Computed values

Compound; Case; Functional; Remark; Result
nitrided SiO2 layer on the basal faces of 4H-SiC; "Si atom (bonded to 3 O at 1.65 to 1.66 Å and 1 Si at 2.58 Å; 1.6 Å from the defect's centre; 5.2 Å into the amorphous SiO2 from the interface at the Si face (0001) of 4H-SiC) at an O vacancy (charge 0; 3.9 Å into the amorphous SiO2 from the interface at the Si face (0001) of 4H-SiC) in a stack"; r²SCAN ΔSCF on HSE06 geometries; "atoms' shifts narrowly missed their lab check; one small model of the interface; the frozen core made Si's shifts 12% too large in test molecules; includes this model's interface dipole"; E_B(Si 2p) − ⟨E_B⟩(Si 2p inside defect-free 4H-SiC) 2.15 eV
Si(001) with an overlayer of Si4O5N2; "Si atom (bonded to 2 O at 1.63 Å and 2 Si at 2.32 to 2.36 Å; bonded to the added O; 1.1 Å into the Si from the interface) at a regular Si-Si bond with added O (charge 0; 0.9 Å into the Si from the interface) in a stack"; r²SCAN ΔSCF on HSE06 geometries; "atoms' shifts narrowly missed their lab check; one small model of the interface; the frozen core made Si's shifts 12% too large in test molecules"; ΔBE(Si 2p) vs. the interior mean of defect-free Si 1.66 eV
SiO2 on (001) silicon under 1.5% in-plane biaxial compression; "Si atom (bonded to 4 O at 1.60 to 1.62 Å; bonded to the added O; 0.3 Å into the Si from the interface) at interstitial O (charge 0; 0.1 Å into the Si from the interface) in a stack"; PBEsol ΔSCF on HSE06 geometries; "atoms' shifts narrowly missed their lab check; one small model of the interface; the frozen core made Si's shifts 12% too large in test molecules"; "Si 2p chemical shift relative to the same atom in the absence of the defect 0.87 eV; initial-state contribution to the Si 2p core-level shift relative to the same atom without the defect 0.35 eV; ΔE_B^final(Si 2p), screening term only, vs. the same atom without the defect 0.52 eV"
hafnon (hafnium(IV) silicate); lanthanum-vacancy pair (La_Hf–V_O), charge +1, atom: Si with 4 O at 1.60 to 1.75 Å, 2.5 Å from the defect; r²SCAN ΔSCF; "such values missed their lab check; the frozen core may make Si's shifts 10 to 20% too large"; "Si 2p core-level binding energy shift from the defect-free crystal 0.75 eV; initial-state Si 2p binding-energy shift with respect to the pristine crystal 0.76 eV; core-hole screening component of the silicon 2p XPS chemical shift vs. the defect-free crystal -0.01 eV"